Formula  Symmetry  System  Method  Remark  Result
Mg6CdZnO8  P4/mmm  -2% uniaxial strain along [001]  SevenNet-l3i5 (machine-learned potential)  -  energy relative to the unstrained structure 2.644 meV per atom; stress along the uniaxial loading direction (positive for tension) -4.199 GPa
Cu3TaSe2S2  Cmm2  +2% biaxial strain in the (001) plane, other dimensions held  DFT-PBE  -  energy relative to the unstrained structure 6.331 meV per atom; half-trace of the in-plane stress tensor (compression negative) 1.827 GPa
Sn2Si3Ge5  Imm2  +3% uniaxial strain along [010], other dimensions held  SevenNet-0 (machine-learned potential)  -  energy relative to the unstrained structure 5.073 meV per atom; stress along the uniaxial loading direction (positive for tension) 2.187 GPa
Cd3SSeTe  Imm2  +2% biaxial strain in the (001) plane, other dimensions held  PET-OMAD-S (machine-learned potential)  -  energy relative to the unstrained structure 7.370 meV per atom; half-trace of the in-plane stress tensor (compression negative) 1.963 GPa
PtNi3SiGe3  Pm  -2.4% biaxial strain in the (001) plane  PET-OMat-S (machine-learned potential)  -  energy relative to the unstrained structure 10.20 meV per atom; half-trace of the in-plane stress tensor (compression negative) -4.935 GPa
cubic Li3Bi  Fm-3m  -0.75% uniaxial strain along [111]  PET-OMat-S (machine-learned potential)  -  energy relative to the unstrained structure 0.255 meV per atom; stress along the uniaxial loading direction (positive for tension) -0.591 GPa
Cd3STe2  Cm  +2.4% biaxial strain in the (001) plane, other dimensions held  DFT-PBE  -  energy relative to the unstrained structure 9.401 meV per atom; half-trace of the in-plane stress tensor (compression negative) 1.969 GPa
Ga3B2NP4  R3m  +6.75% shear strain between [0001] and [11-20]  PET-OMat-S+D3(BJ) (machine-learned potential)  -  energy relative to the unstrained structure 12.07 meV per atom; shear stress component 3.834 GPa
Au5Ga  R32  +2% biaxial strain in the (11-20) plane  DFT-PBEsol  doubtful  energy relative to the unstrained structure 3.664 meV per atom
Zr3GeO8  Immm  -2% uniaxial strain along [010]  PET-MAD-S 1.6 (machine-learned potential)  -  energy relative to the unstrained structure 6.303 meV per atom; stress along the uniaxial loading direction (positive for tension) -8.543 GPa
CdHgS2  R3m  +2.4% biaxial strain in the (0001) plane  Stillinger-Weber (force field)  -  energy relative to the unstrained structure 10.98 meV per atom; half-trace of the in-plane stress tensor (compression negative) 2.848 GPa
CdCl2  R-3m  +3% shear strain between [1-100] and [0001]  rev-vdW-DF2  -  energy relative to the unstrained structure 0.458 meV per atom; shear stress component 0.178 GPa